According to r²SCAN+D4, rhombohedral CdIBr in R3m, no. 160 has a volume of 33.0 Å^3/atom.

At the r²SCAN level, RaMg2As2 in P-3m1 shows a theoretical density of 5.01 g/cm^3, a signed distance to the hull of all other phases (positive above) of -106 meV atom⁻¹ and an E_coh of 3.21 eV atom⁻¹.

At the HSE06 level, monoclinic CuLa₂KTe₆ in C2/c, no. 15 shows a computed E_g^dir of 0.36 eV.

At the r²SCAN level, rhombohedral Mg₃LaAs₃ in R3̄, no. 148 shows a formation energy from the elements of -1.07 eV atom⁻¹.

According to r²SCAN, monoclinic RbCsO in P2/m, no. 10 has a magnetic moment per atom of 0.00 Bohr magnetons per atom.

According to PBE, RbNiF4 in P-1 has a magnetic moment per atom of 0.04 Bohr magnetons per atom.

At the r²SCAN+rVV10 level, Na2CoBr4 in Cmmm shows a volume of 26.9 Å^3/atom.

According to r²SCAN, orthorhombic BiAu₂Li₄Sb in Amm2, no. 38 has a volume of 20.7 Å^3/atom.

According to r²SCAN, monoclinic KLuS₂O₈ in C2, no. 5 has a computed bandgap energy of 6.51 eV.

At the r²SCAN+U level, monoclinic FeCuRbF₇ in P2₁/c, no. 14 shows a magnetic moment per atom of 0.00 Bohr magnetons per atom.

At the r²SCAN level, hexagonal Ni₃Co₃Ti₂ in P6₃/mmc, no. 194 shows a volume of 11.5 Å^3/atom.

At the r²SCAN level, trigonal ZnNi₂GeSi in P3m1, no. 156 shows a formation energy from the elements of -0.28 eV atom⁻¹.